Calculated properties

HSE run on interstitial H near the interface of Si₃N₄ with Al₀.₂₅Ga₀.₇₅N of either polarity, 3.6 Å into the Al0.25Ga0.75N from interface 1, the metal face, (0001), of Al0.25Ga0.75N against Si3N4, bonded to 1 N at charge +1, bonded to 1 Al + 2 Ga at charge -1 (remark: one site in one model; shallow levels aren't counted; its depth differs with its charge) finished: q(EF = E_VBM), Al₀.₂₅Ga₀.₇₅N = 1 e, stable charge state at the CBM of Al₀.₂₅Ga₀.₇₅N = -1 e
HSE run on a Ga dangling bond (backed by three N) with added Cl near the interface of Al2O3 on Al0.25Ga0.75N(0001), 0.8 Å into the Al0.25Ga0.75N from interface 1, the Ga face, (0001), of Al0.25Ga0.75N against Al2O3 (remark: one site in one model; shallow levels aren't counted; a lower structure may be missing; the passivant also bonds to other atoms) finished: q(EF = E_VBM), Al₀.₂₅Ga₀.₇₅N = 2 e, stable charge state at the CBM of Al₀.₂₅Ga₀.₇₅N = 0.00 e